With DFT (r2SCAN), we obtain for IrNi2AgO6 (R3) (remark: doubtful) a D(E) averaged from about 0.4 eV below to about 0.4 eV above E<sub>F</sub> of 0.565 states/eV per atom, a spin polarization near the Fermi level of 5.22 % and a maximum site-projected spin moment of 1.437 μB.

With DFT-LDA, we obtain for a neutral Sn vacancy in Cs2SnSb2 (C2/c) (30-atom cell, from the pure elements) (remark: doubtful: it includes the strain energy of another functional's geometry) a defect formation enthalpy ΔH<sub>f</sub> of 2.30 eV.

With DFT (PBEsol), we obtain for the (100) face of orthorhombic Cd<sub>5</sub>SSe<sub>4</sub> (Immm, no. 71) (5.9-Å-thick slab) a computed E<sub>g</sub> of 0.00 eV.

With DFT (r2SCAN), we obtain for MnCo2Al (Fm-3m) a D(E) averaged from about 0.2 eV below to about 0.2 eV above E<sub>F</sub> of 0.575 states/eV per atom, an average Fermi velocity of 1.817 10⁵ m/s, a spin polarization near the Fermi level of 29.96 % and a maximum site-projected spin moment of 2.918 μB.